DFT results

YZrZn₆ [#187] by HISS+SOC → DOS within ~0.2 eV of E_F 0.370 states/eV per atom
TiW₂CN₂ [#156] by WC → DOS within ~0.2 eV of E_F 0.380 states/eV per atom
Nb₂AuC [#166] by LDA → DOS within ~0.2 eV of E_F 0.481 states/eV per atom, average Fermi velocity 4.910 10⁵ m/s
Ni2CuGa [P4/mmm], on the lattice of Pt2CuGa by r2SCAN → DOS within ~0.2 eV of E_F 0.377 states/eV per atom, maximum site-projected spin moment 0.000 μB
MnFe7 [Fm-3m] by WC → DOS within ~0.2 eV of E_F 1.422 states/eV per atom, near-E_F spin polarization -33.50 %, maximum site-projected spin moment 2.821 μB
NbRhCo₂ [#123] by PBEsol → DOS within ~0.2 eV of E_F 0.872 states/eV per atom, average Fermi velocity 3.127 10⁵ m/s, Hill-averaged shear modulus G_H 149.0 GPa, modulus of elasticity (Hill average) 377.0 GPa, single-crystal elastic constant C11 416.3 GPa, single-crystal elastic constant C12 207.1 GPa
ZnLaScCd [#216] by vdW-DF2 → DOS within ~0.2 eV of E_F 1.356 states/eV per atom, average Fermi velocity 2.381 10⁵ m/s
Cu₂O [#225] by LDA → DOS within ~0.2 eV of E_F 1.247 states/eV per atom, average Fermi velocity 1.169 10⁵ m/s
hcp Co, uniaxial strain ε = +2% along [11̄00] by LDA → DOS within ~0.2 eV of E_F 0.819 states/eV per atom, near-E_F spin polarization -63.44 %, maximum site-projected spin moment 1.608 μB, E_strain 4.150 meV/atom, uniaxial stress (tension positive) 6.517 GPa [expt.: unstrained Co (P63/mmc): ordered moment = 1.72 μB (for Co, 0 K, neutron diffraction)]
In₃Al₂N₃Sb₂ [#160] by HISS → DOS within ~0.2 eV of E_F 0.137 states/eV per atom
Au₂B [#58] by AM05 → DOS within ~0.2 eV of E_F 0.326 states/eV per atom
BaPt2Ni [R-3m] by r2SCAN → DOS within ~0.2 eV of E_F 0.683 states/eV per atom, average Fermi velocity 4.923 10⁵ m/s, direction-averaged Drude plasma frequency 5.178 eV, free-carrier plasma energy in the ab plane 6.249 eV, ω_p ∥ c 1.529 eV, direction-averaged ρλ 11.92 10⁻¹⁶ Ω m²
Ni₂CuPb [#139] by HSE06 → DOS within ~0.2 eV of E_F 0.457 states/eV per atom, average Fermi velocity 6.536 10⁵ m/s
FeNbO4 [Cmmm] by LDA (remark: not the ground state) → DOS within ~0.2 eV of E_F 0.410 states/eV per atom, near-E_F spin polarization -37.93 %, maximum site-projected spin moment 3.740 μB
BaPdZn2In [Imm2], at 2 GPa by r2SCAN → DOS within ~0.2 eV of E_F 0.496 states/eV per atom
Cu6MgAl [Fm-3m] by HSE06 → DOS within ~0.2 eV of E_F 0.239 states/eV per atom